Simulation summary

When SrZrO3 (space group Amm2) is calculated with HSE06, the theoretical smallest direct gap is 5.367 eV. When tetragonal tungstia (space group P4/nmm) (+1.6% biaxial strain in the (001) plane) is calculated with LDA, the theoretical smallest direct gap is 0.517 eV. Experimentally, unstrained WO3 (P21/c) has a smallest direct gap of 3.5 eV (direct optical gap, photoelectrochemical).